PET-OMat-S (machine-learned potential) gives AlGaO3 in R3c, no. 161 (-1% biaxial strain in the (0001) plane) an energy difference ΔE with respect to the unstrained lattice of 2.808 meV atom⁻¹ and a mean in-plane stress σ_∥ (positive = tensile) of -4.860 GPa.

SevenNet-l3i5 (machine-learned potential) gives GeSi3 in R3m (-0.75% biaxial strain in the (0001) plane) an energy difference ΔE with respect to the unstrained lattice of 1.310 meV atom⁻¹ and a mean in-plane stress σ_∥ (positive = tensile) of -1.329 GPa.

PET-OMat-S (machine-learned potential) gives Al2NP in R-3m (-0.75% uniaxial strain along [1-100]) an energy difference ΔE with respect to the unstrained lattice of 0.077 meV atom⁻¹ and a uniaxial normal stress (compression negative) of -0.594 GPa.

GFN1-xTB (tight binding) predicts that RhRu9 in P-6m2, no. 187 (+1.2% biaxial strain in the (0001) plane) has an energy difference ΔE with respect to the unstrained lattice of 5.532 meV atom⁻¹ and a mean in-plane stress σ_∥ (positive = tensile) of 4.885 GPa.

GGA-PBE predicts that Zn5MgO6 in P3m1, no. 156 (-1% biaxial strain in the (0001) plane) has an energy difference ΔE with respect to the unstrained lattice of 1.739 meV atom⁻¹ and a mean in-plane stress σ_∥ (positive = tensile) of -2.139 GPa.

MACE-MPA-0 (machine-learned potential) gives Ti4LaCa2NaO12 in P-42m, no. 111 (+0.8% biaxial strain in the (100) plane) an energy difference ΔE with respect to the unstrained lattice of 1.584 meV atom⁻¹ and a mean in-plane stress σ_∥ (positive = tensile) of 2.688 GPa.

PBE+D3(BJ) predicts that Sn2S3Se in Pmc21, no. 26 (+2.4% uniaxial strain along [010]) has an energy difference ΔE with respect to the unstrained lattice of 4.180 meV atom⁻¹ and a uniaxial normal stress (compression negative) of 2.414 GPa.

PET-OMAD-S (machine-learned potential) gives Ge9Si in R3m, no. 160 (+1.2% biaxial strain in the (0001) plane) an energy difference ΔE with respect to the unstrained lattice of 3.077 meV atom⁻¹ and a mean in-plane stress σ_∥ (positive = tensile) of 1.780 GPa.

PET-OMat-S (machine-learned potential) gives rock-salt NaF in Fm-3m (+0.75% biaxial strain in the (111) plane) an energy difference ΔE with respect to the unstrained lattice of 0.382 meV atom⁻¹ and a mean in-plane stress σ_∥ (positive = tensile) of 0.642 GPa.

MACE-MPA-0 (machine-learned potential) gives HfTiV2N4 in P2/m (+2% biaxial strain in the (001) plane) an energy difference ΔE with respect to the unstrained lattice of 8.232 meV atom⁻¹ and a mean in-plane stress σ_∥ (positive = tensile) of 6.738 GPa.

GGA-PBE predicts that Cd3ZnSSe3 in Pm (+2.4% biaxial strain in the (001) plane) has an energy difference ΔE with respect to the unstrained lattice of 6.772 meV atom⁻¹ and a mean in-plane stress σ_∥ (positive = tensile) of 1.778 GPa.

GGA-PBEsol gives rutile tin dioxide (+1% biaxial strain in the (001) plane) an energy difference ΔE with respect to the unstrained lattice of 2.010 meV atom⁻¹ and a mean in-plane stress σ_∥ (positive = tensile) of 2.844 GPa.